According to ωB97M-V//ωB97X-D3(BJ), the gas-phase reaction Al(N(CH₃)₂)3 + N₂H₄ → Al(N(CH₃)₂)2(NH₂NH) + HN(CH₃)₂ has a heat of reaction ΔH at 298 K of 2.5 kJ/mol, a reaction Gibbs free energy (T = 100 °C, p = 1 bar) of -5.9 kJ/mol, a reaction Gibbs free energy (T = 200 °C, p = 1 bar) of -8.3 kJ/mol, a reaction Gibbs free energy (T = 300 °C, p = 1 bar) of -10.7 kJ/mol and a reaction Gibbs free energy (T = 400 °C, p = 1 bar) of -13.3 kJ/mol.

At the level of a mean-field microkinetic model on rev-vdW-DF2 (worse than guessing on published processes), thermal ALD of Ir on Ir(111) using Ir(CH₂CHCH₂)(CO)₃ and H₂O (doses: 10 Pa for 2 s then 100 Pa for 10 s, with 5 s purges) (remark: this model missed its lab check; the model has no sink for the precursor's carbon, so any that stays limits growth; no growth of Ir, with solid C favoured; that may be false, as this functional puts deposition too far uphill; a gap in growth may be false, as a full layer can jam in the model) shows a net Ir growth per cycle at 200 °C of 0.13 atoms/nm².

At the TASK on r²SCAN geometries level, F-43m GaSb containing 2.7×10²⁰ cm⁻³ of Te_Sb defects (1.56% of Sb sites) (neutral dopants in a periodic supercell, lattice constants fixed at the undoped r2SCAN+rVV10 values, without SOC) (remark: not checked against measurements) shows a free-electron-to-donor ratio n/N_D of 1.

At the r²SCAN level, La_Hf–S_O in m-hafnium oxide (charge +1, on the O site with 3 Hf at 2.04 to 2.14 Å, atom: O with 2 Hf at 1.98 to 2.12 Å and 1 La at 2.24 Å, 2.2 Å from the defect) shows a ground-state Bader charge of O of -1.29 e and a change in O Bader charge relative to the perfect crystal of 0.00 e.

At the r²SCAN+rVV10 level, the band of the Si-C stretch of CH3 bonded to Si (one mode per cell) at the reacting site after the step SiH3CH3(g) → SiH3* + CH3* (at two bonded surface atoms (bare Si and bare Si)) on otherwise hydrogen-covered silicon (110) face (lateral cell size 1.3 nm²) (remark: the product may have lower forms) shows a harmonic frequency ω of 684 1/cm and a harmonic wavenumber ν̃ of the deuterated analogue (D instead of H) of 634 1/cm.

At the HSE06 on r²SCAN geometries level, an O atom (bonded to 2 In and 1 Ga; 2.51 Å from the defect) at interstitial H (charge -1; as a hydroxyl; nearest metals In at 2.5 Å, Ga at 2.7 Å, In at 2.8 Å, In at 2.8 Å and In at 3.1 Å) in amorphous In-Ga-O with In:Ga = 3:1 (remark: such values missed their lab check; a learned potential made the glass; metals trap two of the electrons, and in HSE06 such forms are almost never as stable as charge +1) shows an oxygen-17 quadrupolar coupling C_Q of 6.26 MHz.

According to r²SCAN on r²SCAN+rVV10 geometries, the adsorbed product of the step N2H4 → NHNH2* + H* (N2H4 dissociates at a bond to H) on clean InP(110) surface (adsorbate coverage of 0.68 per nm²) (remark: the product may have lower forms) has a vacuum level with the adsorbate relative to that of the adsorbate-free surface of -0.31 eV.

According to LAK ΔSCF on r²SCAN geometries, a Ga atom (neighbours O at 1.80, 1.81 and 1.93 Å; H at 1.65 Å; nearest metal Ga at 3.01 Å; 1.65 Å from the defect) at an O vacancy holding one H (charge +1; as H on metal; the missing O was bonded to 1 In, 2 Ga and 1 Zn; nearest metals Ga at 1.8 Å, Zn at 2.2 Å, In at 2.4 Å, Ga at 3.1 Å and Zn at 3.5 Å) in amorphous phase of In-Ga-Zn-O with 2:3:1 cation stoichiometry (remark: not checked against measurements; a learned potential made the glass; includes a lasting rearrangement of the glass; without the cell's charged background, about 0.2 eV higher per unit of positive charge) has a XPS chemical shift ΔE_b of the Ga 2p level relative to its mean in the defect-free film of 0.07 eV.